Computed values

| compound | space group | system | functional | remark | result |
|---|---|---|---|---|---|
| amorphous HfO$_{2}$ surface bearing 6.7 OH groups per nm² | - | (cyclopentadienyl)tris(dimethylamido)hafnium adsorbed on a full inhibitor layer of butanoic acid (bound by nPrCOOH + OH* → C4H7O2* + H2O; 5.0 per nm²), less one molecule per cell,, 1.19 nm² supercell | HSE06-D3(BJ)//r²SCAN+rVV10 | not checked against measurements; one patch of a glass that a learned potential made | ΔE$_{ads}$ for the molecularly adsorbed state (negative = stable) -0.97 eV |
| clean Si(001)-(2×1) with one subsurface As atom just below the reaction site | - | reaction Si2H6(g) → Si2H5* + H* (dissociative adsorption) at the two atoms of one dimer (bare Si and bare Si), 2.36 nm² surface cell | transition-state theory on rev-vdW-DF2//r²SCAN+rVV10 | r2SCAN+rVV10 missed its lab check on barriers; a lower path may exist | log10(rate/s⁻¹) per free site from the gas at 1 Torr, 400 °C 1.6; log10(rate/s⁻¹) per free site from the gas at 1 Torr, 600 °C 1.7; log10(rate/s⁻¹) per free site from the gas at 1 Torr, 800 °C 1.8; log10(rate/s⁻¹) per free site from the gas at 1 Torr, 1000 °C 1.9; log10 of the rate constant in s⁻¹ from the adsorbed state at 400 °C 8.6; log10 of the rate constant in s⁻¹ from the adsorbed state at 600 °C 9.5 |
| Au at the Σ5 (210)[001] symmetric tilt grain boundary in fcc Cu | - | one solute atom per 0.86 nm² | r2SCAN | not checked against measurements | ΔE$_{seg}$,FS from substitutional bulk Cu, solute in as-cleaved position, negative if bound -0.64 eV |
| thermal ALD of ruthenium on (0001)-oriented ruthenium by sequential exposure to Ru(acac)2(CO)$_{2}$ and SiH(CH$_{3}$)$_{3}$ | - | doses: 10 Pa for 2 s then 100 Pa for 10 s, with 5 s purges, acac: acetylacetonate | a mean-field microkinetic model on RPBE//rev-vdW-DF2 (worse than guessing on published processes) | this model missed its lab check; the model has no sink for the precursor's carbon, so any that stays limits growth; no growth of Ru, with solid C favoured; that may be false, as this functional puts deposition too far uphill | net Ru GPC at 200 °C 0.00 atoms/nm²; net Ru GPC at 300 °C 0.00 atoms/nm²; net Ru GPC at 400 °C 0.00 atoms/nm² |
| ordered Sc$_{0.125}$Al$_{0.875}$N | Cm | cobalt substituting for scandium (Co$_\text{Sc}$), alloy with an ordered atomic arrangement | DD-RSH-CAM | this method missed its lab check on levels | zero-phonon line (ZPL) for electron capture at q = 0 3.30 eV; relaxation energy for electron capture in charge state 0 0.74 eV; mean energy of the phonons coupled to electron capture by a center of charge 0 91 meV; lower bound on the HR factor for electron capture at charge 0 8.2; classical ΔE$_{b}$ for nonradiative electron capture at charge 0 2.22 eV; emission peak energy for radiative electron capture in charge state 0 2.56 eV |
| amorphous InGaZnO$_{4}$ with a low mass density of 5.24 g cm⁻³ | - | Zn atom (bonded to 5 O; 3.41 Å from the defect) at an O vacancy (charge +2; the missing O was bonded to 1 In, 1 Ga and 2 Zn; nearest metals In at 2.3 Å, Zn at 2.4 Å, Zn at 2.5 Å, Ga at 2.8 Å and Zn at 3.4 Å) | r2SCAN | not checked against measurements; a learned potential made the glass; without the cell's charged background, about 0.2 eV higher per unit of positive charge; with the core hole its sign may differ | Zn 1s binding energy shift without final-state effects, relative to the Zn average in the defect-free film 0.37 eV; initial-state ΔBE(Zn 1s) vs. the same atom without the defect 0.42 eV |
| an O vacancy near the interface of amorphous SiO2 on amorphous InGaZnO4 (model 2) | - | 5.4 Å into the amorphous SiO2 from interface 1, total charge 0, reaction: Si-Si + HF → Si-F + H-Si | RPBE | one path at one site in one model; not checked against measurements | E$_{a}$ (forward) 1.87 eV; reverse activation energy 2.27 eV; ΔE = E$_{final}$ − E$_{initial}$ -0.40 eV |
| hydrogenated amorphous silicon carbonitride (a-SiCN:H, 39 at.% H, Si$_{36}$N$_{22}$C$_{28}$H$_{54}$ cell) | - | reaction Si-N + H2S → Si-SH + H-N of one molecule with one Si-N bond, Si–N scission at a site chosen as representative, 1.81 Å bond, target Si bound to 1 H, 1 N and 2 C, leaving-group N shared by 3 Si with its other bonds at 109° and 123° to the cleaved one | transition-state theory on r²SCAN+rVV10 | not checked against measurements; the glass is a bond-switching model; includes a lasting rearrangement of the glass; no tunnelling or back reaction | decadic logarithm of the rate in s⁻¹, normalised per bond, with the dissolved molecules in equilibrium with 1 bar of gas at 400 °C -4.1; decadic logarithm of the rate in s⁻¹, normalised per bond, with the dissolved molecules in equilibrium with 1 bar of gas at 900 °C 0.1 |
| hydroxylated α-cristobalite SiO$_{2}$(101) with 4.9 single silanols per nm² | - | reaction O-WF5* + AlHMe2 → O-WHF4* + AlMe2F (ligand swap with a co-reactant; following O-H* + WF6 → O-WF5* + HF; the grafted W is bonded to one O of the surface), 1.63 nm² surface cell | transition-state theory on ωB97M-V//r²SCAN+rVV10 | not checked against measurements; the products lie above the transition state | log10(rate/s⁻¹) per free site from the gas at 1 Torr, 300 °C 4.0; log10(rate/s⁻¹) per free site from the gas at 1 Torr, 400 °C 3.3; log10 of the rate constant in s⁻¹ from the adsorbed state at 100 °C 3.2; log10 of the rate constant in s⁻¹ from the adsorbed state at 200 °C 5.1; log10 of the rate constant in s⁻¹ from the adsorbed state at 300 °C 6.3; log10 of the rate constant in s⁻¹ from the adsorbed state at 400 °C 7.1 |
| NH$_{2}$NH adsorbed on Mo(110) with an O precoverage of 10.7 nm⁻² | - | surface cell area 1.12 nm² | optB88-vdW//rev-vdW-DF2 | the same calculation in rev-vdW-DF2 missed its lab check on clean surfaces; the layer has a lower arrangement that the search missed | energy of formation from NH$_{3}$(g) and H$_{2}$(g) -0.38 eV; ΔΔE_ads vs. clean surface (positive = weaker binding) 0.02 eV |
| amorphous In-Ga-Zn-O (In:Ga:Zn = 4:1:1) | - | O atom (neighbours Zn at 1.97 Å (which has 4 O), Zn at 2.08 Å (5 O), In at 2.12 Å (5 O), In at 2.21 Å (6 O)), pristine structure from quench run 4 | LAK ΔSCF on r²SCAN geometries | not checked against measurements; a learned potential made the glass | O 1s binding energy relative to the average for oxygen in the defect-free film -0.21 eV |
| GaN (gallium nitride) | - | fluorine substituting for nitrogen (F$_\text{N}$) | HSE06 | a further charge may be stable | highest stable charge state 2 e; lower limit of the stable charge states 0.00 e |
| gaseous Nb(NEt2)2⁻ | - | triplet, anion of: bis(diethylamido)niobium | ωB97M-V//ωB97X-D3(BJ) | - | change in electronic energy from triplet to quintet 0.36 eV |
| CF3 adsorbed on bare Ge(100), with buckled dimers (p(2×2)) | - | coverage 0.78 per nm², intact | r²SCAN+rVV10 | - | Q$_{Bader}$(adsorbate), net -0.48 e; vacuum level shift ΔE$_{vac}$ due to adsorption 0.32 eV; modulus of the adsorbate's Hirshfeld-projected spin magnetic moment 0.00 μ_B |
| free-standing rock-salt (Fm-3m) MgO(110) slab with 16 cation layers | - | before adsorption | r²SCAN+rVV10 | not checked against measurements | avg. bond length (cation layer no. 1 from the surface, top/bottom avg.) 2.038 Å; avg. bond length (cation layer no. 2 from the surface, top/bottom avg.) 2.077 Å; avg. bond length (cation layer no. 3 from the surface, top/bottom avg.) 2.096 Å; avg. bond length (cation layer no. 4 from the surface, top/bottom avg.) 2.092 Å; avg. bond length (cation layer no. 5 from the surface, top/bottom avg.) 2.094 Å; avg. bond length (cation layer no. 6 from the surface, top/bottom avg.) 2.093 Å |
| Si (silicon) | - | carbon–indium complex (C$_\text{Si}$–In$_\text{Si}$), most favourable atomic arrangement for each defect charge | DD-r²SCAN | - | minimum eigenvalue of the elastic dipole tensor P(q = -1), electron chemical potential at the VBM (positive for a defect that expands the host) -8.6 eV; P$_{2}$ (principal elastic dipole components ordered P$_{1}$ ≤ P$_{2}$ ≤ P$_{3}$, positive = expansive), q = -1, E$_{F}$ = E$_{VBM}$ -8.6 eV; maximum principal elastic dipole, charge -1, E$_{F}$ − E$_{VBM}$ = 0 (positive for expansion) -6.2 eV |
| interstitial hydrogen near the interface between amorphous Al$_{2}$O$_{3}$ and the underlying amorphous InGaZn$_{4}$O$_{7}$ | - | amorphous InGaZn$_{4}$O$_{7}$ layer, 3.9 Å away from interface 2, bonded to 1 oxygen when the charge is +1, and to 1 indium and 1 zinc when it is -1 | TASK | one site in one model; a metastable level in HSE06; the glass itself may hold the carrier; its depth differs with its charge; the same calculation in HSE06 missed its lab check | ε(0/-1) − E$_{VBM}$, a-InGaZn$_{4}$O$_{7}$ 0.79 eV |
| adsorbed Ir(CH$_{2}$CHCH)(CO)$_{3}$ on Ir(211) | - | - | optB88-vdW//rev-vdW-DF2 | the same calculation in rev-vdW-DF2 missed its lab check; some starts fell apart, so it may be short-lived | formation energy ΔE$_{f}$ with respect to solid iridium and gaseous CH$_{4}$, H$_{2}$O and H$_{2}$ 5.25 eV |
| I substituting for one Nb atom at a depth of 0.7 Å in Si-terminated NbSi$_{2}$(10-12) | - | off-site relaxation of I | r²SCAN+rVV10 on rescaled rev-vdW-DF2 geometries | the same calculation in rev-vdW-DF2 missed its lab check on pure metals; a host atom moved far off its site | E$_{sub}$ (I from HI(g) − ½H$_{2}$(g), Nb to Nb(s)) 0.49 eV |
| GaN (wurtzite), Sc content 16.7% of cation sites | - | (0001) thin film, +2% epitaxial strain, one Ga$_{40}$Sc$_{8}$N$_{48}$ SQS supercell, lowest unconstrained path found for ferroelectric switching of 48 f.u. | HSE06 on r²SCAN+rVV10 geometries | not checked against measurements | switching barrier E$_{b}$ 87.0 meV per formula unit |
| Rh$_{2}$Si | Pnma | Fuchs–Sondheimer p = 0, no grain-boundary scattering, averaged over orientations | r²SCAN + a Boltzmann size-effect model | not checked against measurements; its bulk resistivity comes from a calculation that missed its lab check | thin-film resistivity at 295 K and 5 nm thickness 70.3 μΩ·cm; thin-film resistivity at 295 K and 10 nm thickness 62.5 μΩ·cm; thin-film resistivity at 295 K and 20 nm thickness 58.7 μΩ·cm; thin-film resistivity at 295 K and 50 nm thickness 56.6 μΩ·cm |
| gas-phase reaction InH2Br → InHBr + H | - | - | a collision-limit estimate on PBE0-D3(BJ) | not checked against measurements | common logarithm of an upper bound on the high-pressure-limit rate constant in s⁻¹ at 200 °C -13.5; common logarithm of an upper bound on the high-pressure-limit rate constant in s⁻¹ at 300 °C -8.2; common logarithm of an upper bound on the high-pressure-limit rate constant in s⁻¹ at 400 °C -4.5 |
| amorphous In-Ga-Zn-O (In:Ga:Zn = 1:1:2) | - | Zn atom (bonded to 4 O; 3.13 Å from the defect) at an O vacancy holding one H (charge +1; as H on metal; the missing O was bonded to 1 Ga and 2 Zn; nearest metals Zn at 1.7 Å, Zn at 1.8 Å, Ga at 2.6 Å, Zn at 3.1 Å and Ga at 3.2 Å) | r2SCAN | such values missed their lab check; a learned potential made the glass | ⁶⁷Zn quadrupole coupling constant (C_Q) -27.3 MHz; EFG tensor asymmetry 0.25 |
| B-Ta2O5 | C2/c | Re on Ta's site | DD-RSH-CAM | - | minimum Re–O interatomic distance in charge state -1 1.91 Å; Re off-site displacement, q = -1 0.13 Å; minimum Re–O interatomic distance in charge state -2 1.95 Å; Re off-site displacement, q = -2 0.27 Å; minimum Re–O interatomic distance in charge state -3 1.97 Å; Re off-site displacement, q = -3 0.34 Å |
| a single Mo adatom on Pt(100) | - | - | r²SCAN+rVV10 | - | nearest-neighbor Pt distance at the saddle point of the minimum-barrier hop 2.33 Å; vertical distance above the clean surface's outermost atom at the saddle of the minimum-barrier hop 1.72 Å; q$_{Bader}$(TS), lowest-barrier hop 0.93 e; adatom spin moment magnitude (Hirshfeld) at the lowest-barrier hopping saddle point 2.27 μ_B |
| an isolated pair of neutral Nb and W atoms | - | lowest electronic state found, spin-unrestricted | scalar-relativistic r²SCAN | - | S² expectation value at an internuclear distance of 0.35 Å 0.77; S² expectation value at an internuclear distance of 0.4 Å 3.76; S² expectation value at an internuclear distance of 0.45 Å 0.75; S² expectation value at an internuclear distance of 0.5 Å 0.75; S² expectation value at an internuclear distance of 0.6 Å 0.75; S² expectation value at an internuclear distance of 0.7 Å 0.75 |
| gaseous SnMe3(NHMe) | - | name: trimethyl(methylamido)tin | B2GP-PLYP-D3(BJ)//ωB97X-D3(BJ) | not checked against measurements | vertical IE 8.11 eV; first adiabatic ionization energy 7.42 eV |
| gaseous HfCl3(NiPr2)⁻ | - | doublet, anion of: trichloro(diisopropylamido)hafnium | ωB97X-D3(BJ) | - | charge on the Hf atom from Hirshfeld population analysis (HPA) 0.38 e; algebraically smallest Hirshfeld charge of an individual chlorine atom -0.36 e; highest Hirshfeld charge on any Cl atom -0.34 e; Hirshfeld charge on the diisopropylamido ligand -0.33 e; integrated spin density on the Hf atom (Hirshfeld partitioning) 0.78; Hirshfeld spin density on each chlorine atom 0.04 |
| gas-phase dissociative electron attachment e⁻ + MoO(NMe2)2 → Mo(NMe2)2 + O⁻ | - | - | B2GP-PLYP-D3(BJ)//ωB97X-D3(BJ) | not checked against measurements | thermodynamic energy threshold E$_{thr}$ at 0 K 5.71 eV |
| B–F pair (neutral atoms, isolated) | - | lowest electronic state found, classical scattering, repulsive part of the potential, vs. center-of-mass energy | scalar-relativistic ωB97M-V | not checked against measurements | momentum transfer cross-section σ$_{mt}$ at a collision energy of 100 eV 1.14 Å²; momentum transfer cross-section σ$_{mt}$ at a collision energy of 300 eV 0.619 Å²; momentum transfer cross-section σ$_{mt}$ at a collision energy of 1000 eV 0.219 Å²; momentum transfer cross-section σ$_{mt}$ at a collision energy of 3000 eV 0.0709 Å² |
| NiAl (nickel monoaluminide) | Pm-3m | V_Ni–O complex | r²SCAN+rVV10 on rescaled r²SCAN geometries | not checked against measurements | log₁₀(N$_{vac}$/N$_{host}$) for a trapped O fraction of 0.5 at T = 100 °C -21.1; log₁₀(N$_{vac}$/N$_{host}$) for a trapped O fraction of 0.5 at T = 400 °C -11.5; log₁₀(N$_{vac}$/N$_{host}$) for a trapped O fraction of 0.5 at T = 800 °C -7.0 |
| amorphous Ga-Zn oxide (Ga:Zn = 1:5) | - | O atom (bonded to 1 Ga and 3 Zn; 2.91 Å from the defect) at an O vacancy holding one H (charge -1; as H on metal; the missing O was bonded to 4 Zn; nearest metals Zn at 1.7 Å, Zn at 2.1 Å, Zn at 2.2 Å, Zn at 2.7 Å and Ga at 3.1 Å) | LAK on r²SCAN geometries | such values missed their lab check; a learned potential made the glass; it may ionize in a larger cell; metals trap two of the electrons, and in HSE06 such forms are almost never as stable as charge +1 | ¹⁷O quadrupolar coupling constant C_Q 2.30 MHz |